| Compound | Space group | Method | Result |
|---|---|---|---|
| monoclinic Ag2YAsSe4 | #10 | DFT-r2SCAN | V/N 22.9 A^3/atom |
| tetragonal V3Mg2Ca3O12 | #142 | r²SCAN+U | modulus of rigidity (G) 62.0 GPa; Young's modulus 158 GPa; Poisson ratio (ν) 0.27; calculated density 3.56 g/cm3; incompressibility K 117 GPa; AU 0.11 |
| K2Co(SeO4)2·2H2O | P-1 | r²SCAN+U | elastic stiffness C24 7.7 GPa; elastic stiffness C25 -0.1 GPa; elastic stiffness C26 0.2 GPa; elastic stiffness C34 7.7 GPa; elastic stiffness C35 -1.1 GPa; elastic stiffness C36 -0.5 GPa |
| catamarcaite Cu6GeWS8 | - | DFT-r2SCAN | splitting of the top two valence bands 0.00 eV |
| LaMgPd2P2 | P-3m1 | DFT-r2SCAN | spectral reflectance R(λ) at 450 nm 35 %; spectral reflectance R(λ) at 550 nm 35 %; spectral reflectance R(λ) at 633 nm 31 %; spectral reflectance R(λ) at 650 nm 31 % |
| ScVRu2 | Fm-3m | DFT-r2SCAN | plasma energy 3.17 eV; root-mean-square Fermi velocity 5.51 ×10⁵ m/s; product of resistivity and mean free path 28.7 ×10⁻¹⁶ Ω m² |
| NaNiPdO4 | Imma | r²SCAN+U | magnetization M 0.14 μB per atom |
| triclinic Hf2ON2 | #1 | DFT-r2SCAN | Hf 5d orbital occupancy per atom 1.9; mean energy of the filled hafnium 5d states measured from the valence band edge -3.42 eV; O 2p orbital occupancy per atom 5.0; mean energy of the filled oxygen 2p states measured from the valence band edge -4.24 eV; N 2p orbital occupancy per atom 4.2; mean energy of the filled nitrogen 2p states measured from the valence band edge -2.25 eV |
| orthorhombic Pt2RhW | #59 | DFT-r2SCAN | W 5d orbital occupancy per atom 4.8; normalized first moment of the occupied W 5d projected density of states about EF -3.65 eV; Rh 4d orbital occupancy per atom 8.3; normalized first moment of the occupied Rh 4d projected density of states about EF -3.07 eV; Pt 5d orbital occupancy per atom 8.8; normalized first moment of the occupied Pt 5d projected density of states about EF -4.27 eV |
| orthorhombic Ga5ZnCo6 | #65 | DFT-r2SCAN | formation energy from the elements -0.16 eV per atom |
| Mg8In2Ga3 | Cmmm | DFT-r2SCAN | ε2 at 3 eV excluding the intraband (Drude) term 13; ε2 at 5 eV excluding the intraband (Drude) term 2.2 |
| TlScS2 | R-3m | r²SCAN shifted to the HSE06 gap | long-wavelength index of refraction 2.70; electronic dielectric constant 7.30; refractive index at a wavelength of 589 nm 2.92; long-wavelength birefringence 0.111; double refraction for 589 nm light 0.140; photon energy at which the direct absorption coefficient reaches 1 μm⁻¹ 3.12 eV |